Computed values

| crystal | space group | functional | result |
|---|---|---|---|
| tetragonal rubidium potassium magnesium antimonide (RbKMg₂Sb₂) | P4mm, tetragonal | r²SCAN+rVV10 | electron mass (in the ab plane) 0.22 m_e; electron mass (along c) 1.4 m_e |
| rhombohedral HgInAsSe | R3m, rhombohedral | r²SCAN+rVV10 | bulk over shear modulus 2.72; longitudinal sound speed 3.50 km/s; transverse sound speed 1.74 km/s; mean sound speed 1.95 km/s; Debye temperature 190 K; minimum lattice thermal conductivity 0.42 W/(m K) |
| monoclinic zirconium molybdenum zinc carbide (Zr₂Mo₄Zn₃C₃) | C2/c, monoclinic | r²SCAN | formation energy -0.37 eV per atom |
| YCr2Si2C | P4/mmm | r²SCAN | colour CIELAB (L*) 74; colour CIELAB (a*) -3; colour CIELAB (b*) 0.00; colour CIELAB (C*) 3 |
| Ra2SrPaO6 | C2/m | r²SCAN | states at the Fermi level 0.37 per eV per atom |
| CaLa6Te8 | Fm-3m | r²SCAN+rVV10 | unscreened plasma energy of free electrons 3.54 eV; lowest plasmon 10.51 eV; sunlight absorbed by an opaque piece 68 %; daylight through a 10 nm film 81 %; mean interband ε2 from 800 to 2500 nm 2.0 |
| K3Pu2ZrTe6 | C2/m | r²SCAN+rVV10 | formation energy -1.36 eV per atom |
| tetragonal lithium thallium aluminum oxide (Li₂TlAlO₄) | I-42m, tetragonal | r²SCAN | calculated least direct gap 2.02 eV; calculated band gap with spin-orbit coupling 1.98 eV |
| Na3U2PuN6 | C2/m | r²SCAN | other spins edge below the valence band top 1.20 eV; other spins edge above the conduction band bottom 0.16 eV |
| ScCo2B2C | I4/mmm | r²SCAN | interband ε2 (0.5 eV) 22; interband ε2 (0.75 eV) 42; interband ε2 (1 eV) 40; interband ε2 (1.25 eV) 37; interband ε2 (1.5 eV) 30; interband ε2 (2 eV) 27 |
| monoclinic C₁₂H₉N₂O₅PV | P2₁/m, monoclinic | r²SCAN+rVV10 | volume 9.8 Å³ per atom |
| tetragonal niobium iron silicide (Nb₄FeSi₃) | I4/mcm, tetragonal | r²SCAN | mean Bader charge (Nb) 0.81 e; mean Bader charge (Fe) 0.09 e; mean Bader charge (Si) -1.11 e |
| BaAu2P4 | Fddd | r²SCAN | shear modulus 15.8 GPa; Young's modulus 42.4 GPa; Poisson ratio 0.35; density 6.67 g/cm³; hydrostatic bulk modulus 39.2 GPa; universal anisotropy index 5.5 |
| tetragonal Ti-Mo-Sn compound Ti₂MoSn | P4/mmm, tetragonal | r²SCAN | interband ε2 (3 eV) 24; interband ε2 (5 eV) 12 |
| Pt2TiAl | I4/mmm | r²SCAN | mean Bader basin volume (Pt) 22.5 Å³; mean Bader basin volume (Ti) 9.1 Å³; mean Bader basin volume (Al) 6.3 Å³ |
| MnNi6Al | P4/mmm | r²SCAN | electrons per atom (filled shells, Mn 3d) 5.7; band centre from the Fermi level (filled shells, Mn 3d) -2.67 eV; electrons per atom (filled shells, Ni 3d) 8.8; band centre from the Fermi level (filled shells, Ni 3d) -2.12 eV; electrons per atom (filled shells, Al 3p) 2.6; band centre from the Fermi level (filled shells, Al 3p) -4.33 eV |
| CaCu2Sb2 | P4/nmm | r²SCAN | plasma frequency 4.87 eV; rms Fermi velocity 9.15 ×10⁵ m/s; resistivity times mean free path 20.2 ×10⁻¹⁶ Ω m²; lowest plasma frequency 2.05 eV; highest plasma frequency 5.79 eV; resistivity times mean free path along best axis 14.6 ×10⁻¹⁶ Ω m² |
| tetragonal Mg-Ga-Sn compound MgGaSn | I4mm, tetragonal | r²SCAN | interband ε2 (0.5 eV) 71; interband ε2 (0.75 eV) 49; interband ε2 (1 eV) 40; interband ε2 (1.25 eV) 30; interband ε2 (1.5 eV) 43; interband ε2 (2 eV) 28 |
| hexagonal Zr-Mn-Al compound Zr₆MnAl₂ | P-62m, hexagonal | r²SCAN | states at the Fermi level 0.88 per eV per atom |
| tetragonal GdPoCl | P4/nmm, tetragonal | r²SCAN+rVV10 | nearest neighbours (Gd–Cl) 2.92 Å; nearest neighbours (Gd–Po) 3.30 Å |
| monoclinic GaSbCl₆ | P2₁/c, monoclinic | r²SCAN+rVV10 | electron density of states mass 6.2 m_e; effective density of conduction states at 300 K 3.9e+20 per cm³; distance to the next conduction band 0.00 eV; hole mass 4.3 m_e; hole density of states mass 4.9 m_e; effective density of valence states at 300 K 2.7e+20 per cm³ |
| hexagonal Zr-Cu-Zn compound ZrCu₃Zn₂ | P6₃/mmc, hexagonal | r²SCAN | field gradient Vzz (Zr) -4.27 ×10²¹ V/m²; field gradient's asymmetry (Zr) 0.00; quadrupole coupling size (Zr) 18.2 MHz; highest NQR line (Zr) 5.45 MHz; field gradient Vzz (Zn) 2.90 ×10²¹ V/m²; field gradient's asymmetry (Zn) 0.00 |
| hexagonal barium aluminum germanide (BaAlGe) | P6₃/mmc, hexagonal | r²SCAN | wavelength (dip in reflectance) 460 nm; reflectance (dip in reflectance) 34 % |
| monoclinic rubidium cadmium plutonium sulfide (RbCdPuS₃) | P2₁/m, monoclinic | r²SCAN+rVV10 | band centre from the valence band top (filled shells, Pu 5f) -0.84 eV; electrons per atom (filled shells, S 3p) 4.8; band centre from the valence band top (filled shells, S 3p) -3.04 eV |
| YHf2NiCu2Al3 | Amm2 | r²SCAN | interband ε2 (3 eV) 13; interband ε2 (5 eV) 8.1 |
| monoclinic InSbBr₆ | C2, monoclinic | r²SCAN+rVV10 | elastic constant (C46) -0.5 GPa |
| triclinic ZrSe₂Br₂ | P-1, triclinic | r²SCAN+rVV10 | field gradient Vzz (Zr) 1.72 ×10²¹ V/m²; field gradient's asymmetry (Zr) 0.95; quadrupole coupling size (Zr) 7.31 MHz; highest NQR line (Zr) 1.95 MHz |
| hexagonal Eu(SH)I | P6₃mc, hexagonal | HSE06 | calculated band gap 2.88 eV |
| orthorhombic C₅H₅AuClOP | Fdd2, orthorhombic | r²SCAN+rVV10 | calculated least direct gap 3.02 eV; calculated band gap with spin-orbit coupling 2.94 eV |
| monoclinic cesium indium titanium iodide (Cs₂InTiI₆) | C2/m, monoclinic | r²SCAN+U+rVV10 | volume 43.7 Å³ per atom |
| hexagonal Zr-Cu-Zn compound Zr₂CuZn₃ | P6₃/mmc, hexagonal | r²SCAN | mean Bader basin volume (Zr) 16.7 Å³; mean Bader basin volume (Cu) 16.0 Å³; mean Bader basin volume (Zn) 15.9 Å³ |
| Mn3Fe3Ge2 | P-6m2 | r²SCAN | mean Bader charge (Mn) 0.35 e; mean Bader charge (Fe) 0.09 e; mean Bader charge (Ge) -0.67 e |